| crystal | case | method | remark | quadrupole coupling constant C_Q of ¹¹⁵In [MHz] | asymmetry parameter of the nuclear quadrupole interaction |
|---|---|---|---|---|---|
| reduced-density amorphous InGaZnO4 (ρ = 4.75 g cm⁻³) | In atom (bonded to 5 O; 2.55 Å from the defect) at interstitial H (charge -1; as a hydroxyl; nearest metals Ga at 2.3 Å, In at 2.6 Å, Zn at 3.0 Å, Ga at 3.1 Å and In at 3.1 Å) | r²SCAN | such values missed their lab check, which had only other elements; a learned potential made the glass; metals trap two of the electrons, and in HSE06 such forms are almost never as stable as charge +1 | -212 | 0.48 |